{"formula": "B2NP", "sg": "P-4m2, tetragonal", "xc": "GLLB-SC", "calculated bandgap [eV]": 1.96}